Calculated properties

With DFT (PBEsol), we obtain for monolayer GeS in the SnS structure (at -2% strain along the zigzag axis with the other axis held, in a form with the cell's two metals shifted opposite ways, on the polar form's lattice) (remark: not checked against measurements) an E$_{tot}$ w.r.t. the polar form of 96.47 meV per 4-atom cell.
With r2SCAN meta-GGA, we obtain for an SnS-type monolayer of GeSe (at +2% biaxial strain, in a form with no polar shift, on the polar form's lattice) (remark: not checked against measurements) an E$_{tot}$ w.r.t. the polar form of 836.08 meV per 4-atom cell.
Calculations on an SnS-type monolayer of SnS (at -4% biaxial strain, in a form with no polar shift, on the polar form's lattice) with r2SCAN meta-GGA (remark: not checked against measurements) yield an E$_{tot}$ w.r.t. the polar form of 107.03 meV per 4-atom cell.
With r2SCAN meta-GGA, we obtain for monolayer SnSe in the SnS structure (at +2% strain along the armchair axis with the other axis held, in a form with the polar displacement turned along the zigzag axis, on the polar form's lattice) (remark: not checked against measurements) an E$_{tot}$ w.r.t. the polar form of 199.25 meV per 4-atom cell.